Simulation summary

1. atomic Co adsorbed on Al/Co-terminated CoAl(110) precovered with 4.4 AlCl per nm², in-plane cell area 0.91 nm²: RPBE//rev-vdW-DF2 (remark: the same calculation in rev-vdW-DF2 missed its lab check on clean surfaces; may include the slab's own magnetism; the program warned about an electronic state) change in adsorption energy from the clean surface (positive if weaker) -0.02 eV
2. HCHO on Ru(0001) precovered with C10H14 (p-cymene) at 0.6 per nm², 1.59 nm² cell, cymene: p-cymene: r²SCAN+rVV10//rev-vdW-DF2 (remark: the same calculation in rev-vdW-DF2 missed its lab check on clean surfaces; the clean surface's cell may differ in width) change in adsorption energy from the clean surface (positive if weaker) -0.06 eV
3. MoCl5 on CO/Mo(321) at a precoverage of 7.2 CO/nm², in-plane cell area 1.11 nm²: r²SCAN+rVV10//rev-vdW-DF2 (remark: the same calculation in rev-vdW-DF2 missed its lab check on clean surfaces; the layer rearranges into a higher form than its reference, and a lower one may exist; it may split as it lands; an adsorbed state may be short-lived) change in adsorption energy from the clean surface (positive if weaker) 3.08 eV
4. AlH(CH3)/Al-terminated RuAl(100) with an F precoverage of 13.0 nm⁻², in-plane cell area 1.07 nm²: RPBE//rev-vdW-DF2 (remark: the same calculation in rev-vdW-DF2 missed its lab check on clean surfaces; a bond is so stretched that an adsorbate may be little more than its pieces; the layer rearranges into a higher form than its reference, and a lower one may exist; it binds differently on the clean surface) change in adsorption energy from the clean surface (positive if weaker) -2.64 eV
5. OH(ads) on Rh(211) with an initial EtCp coverage of 1.7 per nm², in-plane cell area 1.78 nm²: rev-vdW-DF2 (remark: this method missed its lab check on clean surfaces; the clean surface's cell may differ in width) change in adsorption energy from the clean surface (positive if weaker) 0.01 eV
6. SiHI2 adsorbed on Si-terminated C54-TiSi2(111) precovered with 3.9 (Cp) per nm², in-plane cell area 1.82 nm²: rev-vdW-DF2 (remark: this method missed its lab check on clean surfaces; the layer rearranges into a higher form than its reference, and a lower one may exist; an adsorbed state may be short-lived; the layer has a lower arrangement that the search missed; the clean surface's cell may differ in width) change in adsorption energy from the clean surface (positive if weaker) 1.32 eV
7. Ta(CH3)3Cl2 adsorbed on Al-terminated Al3Ta(110) precovered with 5.0 C2H5 per nm², 1.4 nm² cell: optB88-vdW//rev-vdW-DF2 (remark: the same calculation in rev-vdW-DF2 missed its lab check on clean surfaces; it binds differently on the clean surface) change in adsorption energy from the clean surface (positive if weaker) 0.06 eV
8. Ir(C2H4)2(acac)* on Ir(111) with 5.0 pre-adsorbed C2H5* per nm², 1.61 nm² cell, acac: acetylacetonate: optB88-vdW//rev-vdW-DF2 (remark: the same calculation in rev-vdW-DF2 missed its lab check on clean surfaces; it may split as it lands; it binds differently on the clean surface) change in adsorption energy from the clean surface (positive if weaker) 1.44 eV
9. NbBr5/Si-terminated NbSi2(10-12) with an Cl precoverage of 7.8 nm⁻², in-plane cell area 1.53 nm²: rev-vdW-DF2 (remark: this method missed its lab check on clean surfaces; the surface itself rearranges; an adsorbed state may be short-lived; it may split as it lands; the layer has a lower arrangement that the search missed; it binds differently on the clean surface) change in adsorption energy from the clean surface (positive if weaker) 2.40 eV
10. H2 on Al/Rh-terminated RhAl(110) with 6.9 preadsorbed Cl atoms/nm², in-plane cell area 1.01 nm²: optB88-vdW//rev-vdW-DF2 (remark: the same calculation in rev-vdW-DF2 missed its lab check on clean surfaces; it may split as it lands) change in adsorption energy from the clean surface (positive if weaker) 0.14 eV
11. TiI4 on Al-terminated Al3Ti(110) with 7.1 preadsorbed CH3 per nm², in-plane cell area 1.4 nm²: optB88-vdW//rev-vdW-DF2 (remark: the same calculation in rev-vdW-DF2 missed its lab check on clean surfaces; the layer has a lower arrangement that the search missed; the search may have missed a lower arrangement of the layer; the layer is metastable; it binds differently on the clean surface) change in adsorption energy from the clean surface (positive if weaker) 1.79 eV
12. PF3 adsorbed on Si-terminated IrSi(011) (axes b < a < c) precovered with 16.5 Si per nm², 1.57 nm² cell: RPBE//rev-vdW-DF2 (remark: the same calculation in rev-vdW-DF2 missed its lab check on clean surfaces; it binds differently on the clean surface) change in adsorption energy from the clean surface (positive if weaker) 0.88 eV
13. Ta(CH3)3Cl2 adsorbed on Si-terminated TaSi2(10-12) precovered with 7.9 Cl per nm², 1.53 nm² cell: RPBE//rev-vdW-DF2 (remark: the same calculation in rev-vdW-DF2 missed its lab check on clean surfaces; the surface itself rearranges; the layer rearranges into a lower form than its reference; may include a further rebuilding of the surface; it binds differently on the clean surface) change in adsorption energy from the clean surface (positive if weaker) -0.61 eV
14. SiH2I2 at the Si-terminated (111) surface of CoSi2 precovered by 3.4 acac per nm², 1.49 nm² cell, acac: acetylacetonate: rev-vdW-DF2 (remark: this method missed its lab check on clean surfaces; the surface itself rearranges; the layer rearranges into a lower form than its reference; the layer has a lower arrangement that the search missed; the clean surface's cell may differ in width) change in adsorption energy from the clean surface (positive if weaker) 0.22 eV
15. Ni(EtCp) adsorbed on Ni/Si-terminated NiSi(111) precovered with 1.3 (EtCp) per nm², 1.54 nm² cell: r²SCAN+rVV10//rev-vdW-DF2 (remark: the same calculation in rev-vdW-DF2 missed its lab check on clean surfaces; the clean surface's cell may differ in width) change in adsorption energy from the clean surface (positive if weaker) 0.35 eV
16. SiCl4 at Ni-terminated Ni2Si(100) (δ phase, b < a < c axis convention) precovered by 5.7 CO per nm², in-plane cell area 1.05 nm²: r²SCAN+rVV10//rev-vdW-DF2 (remark: the same calculation in rev-vdW-DF2 missed its lab check on clean surfaces; it binds differently on the clean surface) change in adsorption energy from the clean surface (positive if weaker) 0.55 eV
17. adsorbed AlH3(N(CH3)3) on Al3Sc(111) with mixed Al/Sc termination and a precoverage of 3.4 N(CH3)2 per nm², in-plane cell area 1.16 nm²: RPBE//rev-vdW-DF2 (remark: the same calculation in rev-vdW-DF2 missed its lab check on clean surfaces; the layer rearranges into a higher form than its reference, and a lower one may exist; an adsorbed state may be short-lived; it may split as it lands) change in adsorption energy from the clean surface (positive if weaker) 1.75 eV
18. WOF4* on Si-terminated tetragonal WSi2(112) with H* preadsorbed at 7.2 nm⁻², in-plane cell area 1.24 nm²: rev-vdW-DF2 (remark: this method missed its lab check on clean surfaces; it binds differently on the clean surface) change in adsorption energy from the clean surface (positive if weaker) 0.07 eV